DFT results

## amorphous Al2O3 surface at a coverage of 7.2 OH per nm², Cl atom (bonded to In, and to Al of the surface) of intact adsorbed InCl3, at a coverage of 0.90/nm²
PBEsol ΔSCF on r²SCAN+rVV10 geometries results
remark: not checked against measurements; one small patch, and a learned potential made the glass; the surface is metastable, as it has a lower form; a bond of the surface opens
chemical shift ΔE_b of the chlorine 2p3/2 binding energy relative to chlorine bonded to indium in InCl3 vapour: -2.38 eV

## clean Ir(111), Cl atom (bonded to 3 Ir of the surface) of reacted GeCl4 (split into Cl3Ge (on Ir) and Cl (on Ir)), at a coverage of 0.98/nm²
RPBE ΔSCF on r²SCAN+rVV10 geometries results
remark: not checked against measurements; other products may be lower
Cl 2p3/2 binding energy shift relative to Cl bonded to Ge in gas-phase GeCl4 (work function of the adsorbate-free surface added): -2.22 eV

## amorphous HfO2 surface at a coverage of 6.7 OH per nm², Cl atom (bonded to B; accepting an H bond from O; one of 2 alike) of intact adsorbed BCl3, at a coverage of 0.84/nm²
HSE06 ΔSCF on r²SCAN+rVV10 geometries results
remark: not checked against measurements; one small patch, and a learned potential made the glass; a bond of the surface opens
chemical shift ΔE_b of the chlorine 2p3/2 binding energy relative to chlorine bonded to boron in BCl3 vapour: -2.91 eV

## pristine RuAl (110) facet, Cl atom (bonded to W, and to Al and Ru of the surface) of intact adsorbed WOCl4, at a coverage of 1.00/nm²
RPBE ΔSCF on r²SCAN+rVV10 geometries results
remark: not checked against measurements; at best metastable, as a reacted form is lower
Cl 2p3/2 binding energy shift relative to Cl bonded to W in gas-phase WOCl4 (work function of the adsorbate-free surface added): -2.74 eV

## α-cristobalite SiO2(101) with 4.9 single silanols per nm², Cl atom (in AlCl3HHfO2; bonded to Hf; one of 2 alike) of the adsorbed product of the step Al-O-H* + HfCl4 → Al-O-HfCl3* + HCl (earlier: AlMe3 monomer binds at O-H and loses Me as CH4, then H2O replaces the grafted group's Me with OH, releasing CH4 (twice)), coverage 0.61 per nm²
HSE06 ΔSCF on r²SCAN+rVV10 geometries results
remark: not checked against measurements; the product may have lower forms
chemical shift ΔE_b of the chlorine 2p3/2 binding energy relative to chlorine bonded to hafnium in HfCl4 vapour: -1.81 eV

## clean Rh(111), Cl atom (in Cl4Mo; bonded to Mo, and to Rh of the surface; one of 2 alike) of the adsorbed product of the step MoCl5 → MoCl4* + Cl*, at a coverage of 1.01/nm²
PBEsol ΔSCF on r²SCAN+rVV10 geometries results
remark: not checked against measurements; the product may have lower forms
Cl 2p3/2 binding energy shift relative to Cl bonded to H in gas-phase HCl (work function of the adsorbate-free surface added): -3.62 eV

## β-Si3N4(0001) with 6.0 NH2 and 6.0 NH per nm², Cl atom (in Cl4W; bonded to W; one of 4 alike) of the adsorbed product of the step N-H* + WCl5 → N-WCl4* + HCl, coverage 0.67 per nm²
r²SCAN ΔSCF on r²SCAN+rVV10 geometries results
remark: not checked against measurements; the product may have lower forms
chemical shift ΔE_b of the chlorine 2p3/2 binding energy relative to chlorine bonded to hydrogen in HCl vapour: -5.39 eV
initial-state contribution to the Cl 2p3/2 core-level shift relative to Cl bonded to H in gas-phase HCl: -2.72 eV
Cl 2p3/2 BE shift due to final-state effects, referenced to Cl bound to H in HCl vapor: -2.67 eV

## clean Ru(0001), Cl atom (in Cl3Si; bonded to Si, and to Ru of the surface; one of 2 alike) of reacted SiCl4 (split into Cl3Si (on Ru) and Cl (on Ru)), at a coverage of 0.99/nm²
r²SCAN ΔSCF on r²SCAN+rVV10 geometries results
remark: not checked against measurements; other products may be lower
Cl 2p3/2 binding energy shift relative to Cl bonded to Si in gas-phase SiCl4 (work function of the adsorbate-free surface added): -2.51 eV
ΔBE_initial(Cl 2p3/2) vs. Cl bonded to Si in SiCl4(g), with Φ of the adsorbate-free surface added: 0.44 eV
final-state effect on the Cl 2p3/2 core-electron binding energy shift from Cl bonded to Si in gaseous SiCl4, with energy scales aligned by adding the adsorbate-free surface's work function: -2.95 eV

## Si(100)-(2×1), with one Cl on each dimer atom, Cl atom (in Cl2MoO2; bonded to Mo; one of 2 alike) of reacted MoO2Cl2 (turned into Cl3MoO2 (with Cl from the slab, on Si)), coverage 0.85 per nm²
HSE06 ΔSCF on r²SCAN+rVV10 geometries results
remark: not checked against measurements; other products may be lower; less sure, as electrons probably drifted into a level that the hole pulls down
chemical shift ΔE_b of the chlorine 2p3/2 binding energy relative to chlorine bonded to molybdenum in MoO2Cl2 vapour: -2.65 eV

## clean Mo(110), Cl atom (bonded to 3 Mo of the surface) of the adsorbed product of the step MoCl5 → MoCl4* + Cl*, at a coverage of 0.89/nm²
RPBE ΔSCF on r²SCAN+rVV10 geometries results
remark: not checked against measurements; the product may have lower forms
Cl 2p3/2 binding energy shift relative to Cl bonded to H in gas-phase HCl (work function of the adsorbate-free surface added): -3.58 eV

## clean amorphous InGaZnO4 surface, Cl atom (bonded to Al, and to Zn of the surface) of intact adsorbed AlMe2Cl, at a coverage of 0.86/nm²
HSE06 ΔSCF on r²SCAN+rVV10 geometries results
remark: not checked against measurements; one small patch, and a learned potential made the glass; at best metastable, as a reacted form is lower
core-level Cl 2p3/2 binding-energy shift (relative to Cl bonded to Al in gaseous AlMe2Cl): -0.10 eV

## clean Cu(111), Cl atom (in ClH2Si; bonded to Si) of the adsorbed product of the step SiH2Cl2 → SiH2Cl* + Cl*, at a coverage of 1.14/nm²
PBEsol ΔSCF on r²SCAN+rVV10 geometries results
remark: not checked against measurements; the product may have lower forms
Cl 2p3/2 binding energy shift relative to Cl bonded to Si in gas-phase SiH2Cl2 (work function of the adsorbate-free surface added): -2.68 eV